Relaxed structures from a DFT study of Rh on W's site at the 1/2⟨111⟩ 71° mixed dislocation in W (Im-3m)

They can include metastable forms and reference structures, such as a clean host or a free molecule. Learned potentials proposed many of the starting structures, and made any amorphous part.

The defect in the dipole's cell (RhW608), relaxed in PBEsol with the first 426 atoms held:
609
Lattice="37.532 0 -0.4553 1.2473 31.2353 0.4388 0 0 8.1959" pbc="T T T"
W 36.922 8.81 -0.157
W 33.022 10.916 -0.154
W 36.726 13.341 -0.213
W 25.342 1.913 -0.13
W 33.29 2.059 -0.055
W 29.279 4.149 -0.1
W 21.42 4.219 -0.142
W 37.208 4.397 -0.07
W 25.363 6.362 -0.116
W 33.159 6.452 -0.11
W 17.566 6.561 -0.118
W 29.231 8.595 -0.12
W 21.526 8.669 -0.101
W 25.385 10.83 -0.106
W 17.797 11.057 -0.054
W 29.192 13.066 -0.135
W 21.614 13.177 -0.065
W 37.399 0.061 0.01
W 13.908 8.953 -0.039
W 6.756 9.249 0.12
W 10.371 11.446 0.058
W 2.994 11.273 0.212
W 26.29 24.372 0.174
W 22.369 26.709 0.159
W 22.564 31.059 0.244
W 3.523 6.744 0.343
W 26.559 28.706 0.284
W 30.724 26.583 0.443
W 30.574 30.956 0.372
W 3.838 2.419 0.469
W 34.691 28.949 0.456
W 7.907 4.784 0.565
W 35.304 20.107 0.642
W 34.958 24.601 0.555
W 20.04 2.066 0.737
W 11.978 2.424 0.666
W 35.546 11.012 0.735
W 35.432 15.554 0.689
W 31.661 17.626 0.715
W 31.445 22.164 0.694
W 27.98 1.911 0.811
W 24.043 4.155 0.781
W 31.907 4.207 0.823
W 16.131 4.413 0.751
W 27.957 6.356 0.797
W 20.171 6.474 0.792
W 35.771 6.537 0.798
W 12.288 6.76 0.789
W 24.091 8.611 0.802
W 31.803 8.641 0.783
W 16.423 8.842 0.838
W 27.934 10.818 0.79
W 20.313 10.959 0.836
W 24.13 13.098 0.822
W 31.718 13.124 0.751
W 27.919 15.289 0.785
W 24.166 17.601 0.849
W 27.91 19.725 0.782
W 35.968 2.169 0.872
W 12.826 11.303 0.92
W 20.399 15.504 0.876
W 24.369 22.143 0.865
W 9.076 9.259 1.008
W 1.271 26.945 0.972
W 5.451 11.428 1.072
W 1.678 13.475 1.123
W 1.591 18.018 1.079
W 25.101 26.576 1.12
W 21.138 28.942 1.104
W 1.912 8.925 1.174
W 25.244 30.956 1.188
W 2.36 4.516 1.311
W 6.277 6.861 1.318
W 29.261 28.708 1.277
W 33.258 31.059 1.315
W 2.561 0.18 1.399
W 6.558 2.53 1.437
W 29.542 24.377 1.395
W 33.459 26.722 1.402
W 37.383 29.07 1.386
W 37.806 20.226 1.523
W 33.908 22.313 1.539
W 37.581 24.701 1.46
W 14.682 2.297 1.61
W 10.719 4.663 1.593
W 34.229 13.221 1.635
W 37.92 15.684 1.569
W 34.142 17.763 1.59
W 30.37 19.81 1.641
W 22.698 1.971 1.667
W 30.627 1.967 1.747
W 26.66 4.128 1.707
W 18.784 4.309 1.671
W 34.549 4.293 1.742
W 22.768 6.404 1.702
W 30.556 6.389 1.712
W 14.949 6.658 1.708
W 26.66 8.584 1.707
W 18.968 8.748 1.732
W 34.368 8.715 1.682
W 30.483 10.849 1.685
W 22.843 10.88 1.731
W 26.659 13.057 1.709
W 30.436 15.331 1.663
W 26.661 17.521 1.716
W 26.745 21.979 1.705
W 11.452 9.096 1.848
W 15.3 11.17 1.795
W 19.111 13.28 1.779
W 22.894 15.396 1.759
W 22.994 19.936 1.793
W 7.911 11.514 1.931
W 23.532 24.479 1.924
W 4.376 9.074 2.019
W 4.16 13.613 1.998
W 23.842 28.814 2.048
W 19.877 31.177 2.043
W 0.517 11.131 2.072
W 27.912 26.455 2.149
W 27.909 30.916 2.146
W 0.861 6.637 2.158
W 31.981 28.82 2.245
W 35.952 31.177 2.249
W 1.129 2.289 2.257
W 5.096 4.655 2.27
W 36.144 26.841 2.329
W 9.261 2.533 2.429
W 36.43 22.428 2.415
W 32.297 24.494 2.371
W 17.369 2.176 2.541
W 9.531 6.867 2.54
W 36.726 13.341 2.519
W 32.94 15.429 2.542
W 36.627 17.897 2.471
W 32.826 19.965 2.501
W 25.342 1.913 2.602
W 29.279 4.149 2.632
W 21.42 4.219 2.59
W 13.451 4.529 2.555
W 25.363 6.362 2.616
W 33.159 6.452 2.622
W 17.566 6.561 2.614
W 29.231 8.595 2.612
W 21.526 8.669 2.631
W 36.922 8.81 2.575
W 25.385 10.83 2.626
W 33.022 10.916 2.578
W 29.192 13.066 2.597
W 25.4 15.314 2.639
W 29.167 17.53 2.582
W 29.065 21.989 2.593
W 37.399 0.061 2.742
W 33.29 2.059 2.677
W 37.208 4.397 2.662
W 13.908 8.953 2.693
W 17.797 11.057 2.678
W 21.614 13.177 2.667
W 21.683 17.723 2.705
W 25.449 19.793 2.655
W 10.371 11.446 2.79
W 2.529 29.18 2.769
W 6.756 9.249 2.852
W 2.994 11.273 2.944
W 2.88 15.809 2.904
W 26.289 24.372 2.905
W 22.369 26.709 2.891
W 26.559 28.706 3.016
W 22.564 31.059 2.976
W 3.523 6.744 3.075
W 30.574 30.956 3.104
W 3.838 2.419 3.201
W 30.724 26.583 3.175
W 34.69 28.949 3.188
W 7.907 4.784 3.297
W 34.958 24.601 3.287
W 11.978 2.424 3.398
W 35.432 15.554 3.421
W 31.661 17.626 3.447
W 35.304 20.107 3.374
W 31.445 22.164 3.426
W 27.98 1.911 3.543
W 20.04 2.066 3.469
W 24.043 4.155 3.513
W 16.131 4.413 3.483
W 27.957 6.356 3.529
W 20.171 6.474 3.524
W 35.771 6.537 3.53
W 12.288 6.76 3.521
W 24.091 8.611 3.534
W 31.803 8.641 3.515
W 27.934 10.818 3.522
W 35.546 11.012 3.467
W 31.718 13.124 3.483
W 27.919 15.289 3.517
W 27.909 19.725 3.514
W 35.968 2.169 3.604
W 31.907 4.207 3.555
W 16.423 8.842 3.57
W 20.313 10.959 3.568
W 24.13 13.098 3.554
W 20.399 15.504 3.608
W 24.166 17.601 3.581
W 24.369 22.143 3.597
W 9.076 9.259 3.741
W 12.826 11.303 3.652
W 1.271 26.945 3.704
W 5.451 11.428 3.804
W 1.591 18.018 3.811
W 21.138 28.942 3.835
W 1.912 8.925 3.906
W 1.678 13.475 3.855
W 25.101 26.576 3.852
W 25.244 30.956 3.92
W 2.36 4.516 4.043
W 6.277 6.861 4.05
W 29.261 28.708 4.009
W 33.258 31.059 4.047
W 2.561 0.18 4.131
W 29.542 24.378 4.127
W 33.459 26.722 4.134
W 37.383 29.07 4.118
W 6.558 2.53 4.169
W 37.581 24.701 4.192
W 14.682 2.297 4.342
W 10.719 4.663 4.325
W 37.92 15.684 4.301
W 34.142 17.763 4.322
W 37.806 20.226 4.255
W 33.908 22.313 4.271
W 22.698 1.971 4.399
W 26.66 4.128 4.439
W 18.784 4.309 4.403
W 22.768 6.404 4.434
W 30.556 6.389 4.444
W 14.949 6.658 4.44
W 26.66 8.584 4.439
W 34.368 8.715 4.414
W 30.483 10.849 4.417
W 26.659 13.057 4.441
W 34.229 13.221 4.367
W 30.436 15.331 4.395
W 26.661 17.521 4.448
W 30.37 19.81 4.373
W 26.745 21.979 4.436
W 30.627 1.967 4.479
W 34.549 4.293 4.474
W 18.968 8.748 4.464
W 22.843 10.88 4.463
W 15.3 11.17 4.526
W 19.111 13.28 4.511
W 22.894 15.396 4.491
W 22.995 19.936 4.525
W 11.452 9.096 4.58
W 7.911 11.514 4.663
W 4.16 13.613 4.73
W 23.532 24.479 4.656
W 4.376 9.074 4.751
W 0.517 11.131 4.804
W 23.842 28.814 4.78
W 19.877 31.177 4.775
W 0.861 6.637 4.89
W 27.912 26.455 4.881
W 27.908 30.916 4.878
W 1.129 2.289 4.989
W 5.096 4.655 5.002
W 31.981 28.82 4.977
W 35.952 31.177 4.981
W 36.43 22.428 5.147
W 32.297 24.494 5.102
W 36.144 26.841 5.061
W 9.261 2.533 5.161
W 36.627 17.897 5.203
W 32.826 19.965 5.233
W 25.342 1.913 5.334
W 17.369 2.176 5.273
W 21.42 4.219 5.322
W 13.451 4.529 5.287
W 25.363 6.362 5.348
W 17.566 6.561 5.346
W 9.53 6.866 5.272
W 29.231 8.595 5.344
W 36.922 8.81 5.307
W 33.022 10.916 5.31
W 29.192 13.066 5.329
W 36.726 13.341 5.251
W 32.94 15.429 5.274
W 29.167 17.53 5.314
W 29.065 21.989 5.325
W 33.29 2.059 5.409
W 29.279 4.149 5.364
W 37.207 4.397 5.394
W 33.159 6.452 5.354
W 21.526 8.669 5.363
W 13.908 8.953 5.425
W 25.385 10.83 5.358
W 17.797 11.057 5.41
W 21.614 13.177 5.399
W 25.4 15.314 5.371
W 21.683 17.723 5.437
W 25.449 19.793 5.387
W 37.399 0.061 5.474
W 10.371 11.446 5.522
W 2.529 29.18 5.501
W 6.756 9.249 5.584
W 2.88 15.809 5.636
W 26.29 24.372 5.637
W 22.369 26.709 5.623
W 2.994 11.273 5.676
W 26.559 28.706 5.748
W 22.564 31.059 5.708
W 3.523 6.744 5.807
W 30.574 30.956 5.836
W 3.838 2.419 5.933
W 30.724 26.583 5.907
W 34.69 28.949 5.92
W 7.907 4.784 6.029
W 34.958 24.601 6.019
W 11.978 2.424 6.13
W 35.304 20.107 6.106
W 20.04 2.066 6.201
W 24.043 4.155 6.245
W 16.131 4.413 6.215
W 31.803 8.641 6.246
W 35.546 11.012 6.199
W 31.718 13.124 6.215
W 27.919 15.289 6.249
W 35.432 15.554 6.153
W 31.661 17.626 6.179
W 27.909 19.725 6.246
W 31.445 22.164 6.158
W 27.98 1.911 6.275
W 35.968 2.169 6.336
W 31.907 4.207 6.287
W 27.957 6.356 6.261
W 20.171 6.474 6.256
W 35.771 6.537 6.262
W 12.288 6.76 6.253
W 24.091 8.611 6.266
W 16.423 8.842 6.302
W 27.934 10.818 6.254
W 20.313 10.959 6.3
W 24.13 13.098 6.286
W 20.399 15.504 6.34
W 24.166 17.601 6.313
W 24.369 22.143 6.329
W 12.826 11.303 6.384
W 1.271 26.945 6.436
W 9.076 9.26 6.472
W 5.451 11.428 6.536
W 1.591 18.018 6.543
W 1.912 8.925 6.638
W 1.678 13.475 6.587
W 25.101 26.576 6.584
W 21.138 28.942 6.567
W 29.261 28.708 6.741
W 25.244 30.956 6.652
W 2.36 4.516 6.775
W 6.277 6.861 6.782
W 33.258 31.059 6.779
W 2.561 0.18 6.863
W 6.558 2.53 6.901
W 29.542 24.377 6.859
W 37.581 24.701 6.924
W 33.459 26.722 6.866
W 37.383 29.07 6.85
W 37.92 15.684 7.033
W 37.806 20.226 6.987
W 33.908 22.313 7.003
W 22.698 1.971 7.132
W 14.682 2.297 7.074
W 18.784 4.309 7.135
W 10.719 4.663 7.057
W 34.368 8.715 7.146
W 30.483 10.849 7.149
W 34.229 13.221 7.099
W 30.436 15.331 7.127
W 34.142 17.763 7.054
W 30.37 19.81 7.105
W 30.627 1.967 7.211
W 26.66 4.128 7.171
W 34.549 4.293 7.206
W 22.768 6.404 7.166
W 30.556 6.389 7.176
W 14.949 6.658 7.172
W 26.66 8.584 7.171
W 18.968 8.748 7.196
W 22.843 10.88 7.195
W 26.659 13.057 7.173
W 19.111 13.28 7.243
W 22.894 15.396 7.223
W 26.661 17.521 7.18
W 26.745 21.979 7.169
W 11.452 9.096 7.312
W 15.3 11.17 7.259
W 22.995 19.936 7.257
W 7.911 11.514 7.395
W 23.532 24.479 7.388
W 4.376 9.074 7.483
W 0.517 11.131 7.536
W 4.16 13.613 7.462
W 23.842 28.814 7.512
W 19.877 31.177 7.507
W 0.861 6.637 7.622
W 27.912 26.455 7.613
W 27.909 30.916 7.61
W 1.129 2.289 7.721
W 5.096 4.655 7.734
W 31.981 28.82 7.709
W 35.952 31.177 7.713
W 32.297 24.494 7.835
W 36.144 26.841 7.793
W 9.261 2.532 7.893
W 36.627 17.897 7.935
W 36.43 22.428 7.879
W 17.369 2.176 8.005
W 13.451 4.529 8.019
W 9.531 6.866 8.004
W 32.94 15.429 8.006
W 29.167 17.53 8.046
W 32.826 19.965 7.965
W 25.4 15.314 8.103
W 25.449 19.793 8.119
W 29.065 21.989 8.057
W 21.683 17.723 8.169
W 2.529 29.18 8.234
W 2.88 15.809 8.368
W 6.654 13.71 0.131
W 7.911 0.323 0.569
W 15.943 0.061 0.672
W 16.619 13.394 0.893
W 16.707 17.961 0.934
W 20.521 20.069 0.919
W 9.16 13.718 0.997
W 12.927 15.846 0.955
W 9.16 18.178 1.007
W 5.341 20.392 1.029
W 12.965 20.387 0.965
W 1.453 22.524 1.033
W 16.857 22.491 0.985
W 9.191 22.654 0.986
W 20.872 24.581 1.006
W 5.267 24.85 1.002
W 13.037 24.809 0.991
W 17.035 26.928 1.043
W 9.157 27.116 1.01
W 5.193 29.273 0.968
W 13.122 29.265 1.046
W 5.385 15.908 1.052
W 10.575 0.281 1.526
W 15.421 15.736 1.838
W 19.2 17.847 1.821
W 11.654 13.64 1.864
W 7.904 15.953 1.93
W 11.692 18.144 1.892
W 15.505 20.28 1.878
W 7.889 20.423 1.924
W 19.395 22.396 1.876
W 4.019 22.598 1.931
W 11.73 22.628 1.929
W 15.648 24.766 1.923
W 7.865 24.881 1.917
W 3.915 27.032 1.891
W 11.779 27.081 1.933
W 7.842 29.325 1.904
W 4.104 18.115 1.963
W 19.688 26.826 1.962
W 15.78 29.173 1.978
W 5.246 0.281 2.342
W 13.255 0.179 2.469
W 14.136 13.517 2.74
W 17.909 15.621 2.723
W 10.421 15.927 2.807
W 14.202 18.071 2.774
W 6.63 18.174 2.85
W 18.023 20.183 2.769
W 10.438 20.412 2.817
W 21.911 22.286 2.753
W 6.6 22.645 2.829
W 14.291 22.57 2.813
W 18.255 24.677 2.832
W 2.663 24.787 2.824
W 10.459 24.875 2.828
W 14.395 27.011 2.85
W 6.542 27.09 2.815
W 10.479 29.326 2.844
W 6.654 13.71 2.863
W 2.8 20.323 2.868
W 18.451 29.061 2.905
W 7.912 0.321 3.3
W 15.942 0.061 3.404
W 16.619 13.394 3.624
W 9.161 13.719 3.728
W 12.927 15.844 3.686
W 16.709 17.96 3.666
W 9.167 18.192 3.742
W 20.519 20.069 3.651
W 12.976 20.361 3.718
W 16.842 22.491 3.719
W 9.164 22.655 3.741
W 20.87 24.58 3.738
W 13.052 24.832 3.747
W 5.265 24.85 3.734
W 9.167 27.101 3.745
W 5.194 29.271 3.7
W 5.386 15.909 3.783
W 5.339 20.391 3.76
W 1.454 22.524 3.764
W 17.037 26.93 3.775
W 13.122 29.266 3.779
W 10.576 0.281 4.258
W 11.655 13.64 4.596
W 15.42 15.737 4.569
W 19.2 17.847 4.554
W 11.69 18.144 4.624
W 15.505 20.282 4.61
W 19.397 22.396 4.608
W 11.73 22.629 4.626
W 7.866 24.883 4.648
W 3.914 27.032 4.623
W 7.84 29.327 4.635
W 7.903 15.951 4.661
W 4.104 18.116 4.695
W 7.889 20.421 4.655
W 4.021 22.598 4.663
W 15.649 24.763 4.654
W 19.688 26.826 4.695
W 11.775 27.082 4.664
W 15.779 29.171 4.708
W 5.246 0.282 5.074
W 13.256 0.18 5.201
W 14.137 13.515 5.472
W 17.91 15.619 5.455
W 10.421 15.928 5.539
W 14.21 18.055 5.508
W 18.021 20.184 5.5
W 21.912 22.286 5.485
W 6.543 27.089 5.546
W 6.654 13.71 5.595
W 6.631 18.176 5.581
W 2.798 20.323 5.6
W 10.449 20.436 5.572
W 6.584 22.644 5.563
W 14.264 22.571 5.568
W 18.252 24.677 5.564
W 2.66 24.786 5.555
W 10.473 24.851 5.583
W 14.404 27.024 5.585
W 18.452 29.063 5.636
W 10.479 29.323 5.576
W 7.912 0.321 6.032
W 15.942 0.061 6.136
W 16.619 13.394 6.356
W 12.926 15.845 6.42
W 16.708 17.961 6.399
W 20.52 20.069 6.383
W 12.988 20.34 6.442
W 16.851 22.491 6.445
W 5.194 29.271 6.432
W 9.16 13.719 6.461
W 5.385 15.909 6.515
W 9.163 18.184 6.467
W 5.341 20.391 6.493
W 1.454 22.524 6.497
W 9.137 22.658 6.464
W 20.87 24.581 6.47
W 5.267 24.85 6.466
W 13.065 24.857 6.468
W 17.036 26.928 6.507
W 9.161 27.109 6.471
W 13.121 29.266 6.511
W 10.575 0.283 6.99
W 11.655 13.639 7.328
W 15.421 15.734 7.301
W 19.2 17.847 7.286
W 15.503 20.282 7.342
W 19.398 22.396 7.34
W 7.902 15.951 7.393
W 4.103 18.115 7.427
W 11.691 18.145 7.356
W 7.892 20.424 7.388
W 4.018 22.598 7.395
Rh 11.731 22.631 7.375
W 15.645 24.762 7.387
W 7.867 24.88 7.38
W 19.689 26.826 7.427
W 3.913 27.032 7.355
W 11.777 27.079 7.396
W 15.781 29.173 7.441
W 7.84 29.328 7.367
W 5.247 0.281 7.806
W 13.255 0.179 7.933
W 14.136 13.516 8.204
W 17.91 15.621 8.187
W 14.206 18.064 8.243
W 18.022 20.183 8.232
W 21.911 22.286 8.216
W 10.421 15.927 8.27
W 6.631 18.176 8.313
W 2.8 20.323 8.332
W 10.425 20.391 8.288
W 6.591 22.644 8.299
W 14.319 22.572 8.286
W 18.252 24.678 8.295
W 2.662 24.787 8.288
W 10.447 24.898 8.302
W 14.401 27.019 8.32
W 6.543 27.089 8.278
W 10.48 29.324 8.308
W 18.451 29.062 8.368
